DFT-r2SCAN run on Ca6MgAl in I4/mmm, (101) surface, ending in half a plane of Mg over Ca finished: work function Φ = 2.81 eV
DFT-r2SCAN run on (011) orthorhombic Ba₃InGaSn₂ surface in #44, terminated by Ba over Sn and Ga finished: work function Φ = 2.35 eV
DFT-r2SCAN run on (0001) hexagonal YbNi₅ surface in #191, terminated by YbNi₂ over 3 Ni finished: work function Φ = 4.22 eV
DFT-r2SCAN run on BaCaAg in P21/c, (100) surface, ending in Ba over Ag finished: work function Φ = 2.26 eV
DFT-r2SCAN run on (0001) rhombohedral Sc₈C₄N surface in #166, terminated by N over 3 Sc finished: work function Φ = 3.89 eV
DFT-r2SCAN run on (100) orthorhombic BaCa₁₄Mg surface in #38, terminated by Ca over 2 Ca, Ca and BaCa₂Mg finished: work function Φ = 3.01 eV
DFT-r2SCAN run on (010) orthorhombic ordered Sr₁.₅Ca₁.₅Au₂ surface in #38, terminated by a half-occupied layer of Ca over Sr finished: work function Φ = 2.71 eV
DFT-r2SCAN run on (001) triclinic Zr₂₃S₃₂ surface in #1, terminated by Zr₂S₄ over 2 Zr finished: work function Φ = 4.86 eV
DFT-r2SCAN run on (001) orthorhombic HfSi surface in #63, terminated by HfSi over HfSi finished: work function Φ = 3.66 eV
DFT-r2SCAN run on (010) orthorhombic Sc₃Ir₄Al surface in #47, terminated by Sc₂Ir₂ over ScIr₂Al finished: work function Φ = 4.23 eV
DFT-r2SCAN run on (010) monoclinic Y₅Al₄ surface in #12, terminated by Y₅Al₄ over Y₅Al₄ finished: work function Φ = 3.37 eV
DFT-r2SCAN run on (100) monoclinic ordered HgGeAs₀.₅P₁.₅ surface in #5, terminated by HgGe over 2 P finished: work function Φ = 4.30 eV